formula; symmetry; case; functional; result; experimental value
K3VGe2O7; P6_3/mmc, #194; -; PBE+U; maximum local spin moment 1.880 μB; -
ordered Ba0.75Sr0.25NiF4; Cm, #8; -; PBE+U; maximum local spin moment 1.840 μB; -
MnV2O6 (manganese(II) metavanadate); C2/m, #12; at 16 GPa; PBE+U; maximum local spin moment 4.277 μB; -
H2InCrO4; Pm; -; r2SCAN; maximum local spin moment 2.906 μB; -
InVP2Cl2; Pm, #6; +0.5% biaxial strain in the (100) plane; LDA; maximum local spin moment 2.101 μB; -
GdYO3; P3m1, #156; on the lattice of LaYO3; r2SCAN; maximum local spin moment 6.756 μB; -
layered perovskite dipotassium manganese tetrafluoride; -; -1.5% uniaxial strain along [110]; PBEsol; "maximum local spin moment 4.375 μB; E(ε) − E(0) 0.638 meV atom⁻¹; uniaxial stress (tension positive) -0.655 GPa"; unstrained K2MnF4 (K2NiF4 type, I4/mmm): ordered moment 4.54 μB (single crystal, for Mn, 4.2 K, neutron scattering)
VTaO4; Cmc21; -; PBE+U; maximum local spin moment 1.857 μB; -